According to DFT (PBEsol), Ga1 I4 In2 Rb1 (space group P2/m) has a shear modulus (VRH average) of 6.87 GPa, an E_Hill of 18.12 GPa, a Poisson's ratio (Hill) of 0.320, a longitudinal wave velocity of the polycrystalline aggregate of 2.373 km/s and a transverse elastic wave velocity in the polycrystal of 1.221 km/s. At the SevenNet-0 (machine-learned potential) level, Hf3 O2 Ti1 (space group C2/m) shows a shear modulus (VRH average) of 46.91 GPa, an E_Hill of 123.7 GPa, a Poisson's ratio (Hill) of 0.318, a longitudinal wave velocity of the polycrystalline aggregate of 3.917 km/s, a transverse elastic wave velocity in the polycrystal of 2.023 km/s and an elastic-constant Debye temperature T_D of 274.3 K.